rhombohedral VInO2 in R-3m, no. 166 by HISS (remark: doubtful) => computed Eg 0.97 eV
AgCuIn2 in Amm2 by WC (remark: doubtful) => mean Fermi velocity ⟨vF⟩ 11.35 10⁵ m/s
2-MnP4 in P-1, +2% biaxial strain in the (010) plane, other dimensions held by GGA-PBEsol => minimum optical phonon frequency ω_min at the Γ point (imaginary modes negative) 161.3 cm-1
hexagonal Ta3TiV2N6 in P-6, no. 174 by HSE06 hybrid DFT => average volume per atom 10.3 Å^3/atom
orthorhombic CCl2F2 in Fdd2, no. 43, pressure: 6 GPa by rVV10 => computed direct gap Eg,dir 5.218 eV
orthorhombic SiSSe in Cmmm, no. 65 by HSE06+D3(BJ) => average volume per atom 23.4 Å^3/atom
MgPtH4 in Immm by MS2 => DOS near EF (about ±0.2 eV) 0.009 states/eV per atom
MoN2F4 in P-1 by rVV10 => polycrystalline shear modulus in the Voigt-Reuss-Hill approximation 7.65 GPa, E_Hill 20.02 GPa, maximum spin magnetic moment on a single atom 1.197 μ_B, Poisson's ratio (Hill) 0.308
trigonal RbNaAg2Te2 in P-3m1, no. 164 by MACE-MPA-0 (machine-learned potential) => elastic stiffness c44 11.53 GPa, Poisson's ratio (Hill) 0.275, longitudinal acoustic velocity (polycrystalline average) 2.808 km/s, speed of sound (shear waves, polycrystal) 1.565 km/s, θD from the mean sound velocity 166.1 K
Hg3As2I2 in C2/m by vdW-DF2 => minimum optical phonon frequency ω_min at the Γ point (imaginary modes negative) 20.20 cm-1
PtAl4 in R-3m by HISS => computed Eg 0.00 eV
triclinic AgAlP2Se5S in P1, no. 1 by GW (G0W0 from PBEsol) => computed Eg 2.24 eV
monoclinic YInSe3 in P21/m, no. 11 by r2SCAN meta-GGA => incompressibility 25 GPa
tetragonal CsNaMg2Bi2 in P4mm, no. 99 by HSE06 hybrid DFT => computed Eg 0.70 eV
rhombohedral Ba2YSbO6 in R-3, no. 148, constrained to the Ba2BiSbO6 lattice by HSE06 hybrid DFT => computed Eg 5.15 eV
orthorhombic MgBe3C8 in Immm, no. 71 by rVV10 => hole eff. mass (directional harmonic avg.) 0.900 m_0, frequency of the highest optical mode at Γ in the computed cell 2018 cm-1